1. acetic acid vapor adsorbed on unpassivated Pd(111), molecular adsorbate, areal density 0.95 nm⁻²: r2SCAN+rVV10 shortest bond from adsorbate O to surface Pd 2.18 Å, largest change in C-O bond length on adsorption -0.042 Å, largest change in O-H bond length on adsorption 0.034 Å, largest change in C-C bond length on adsorption -0.004 Å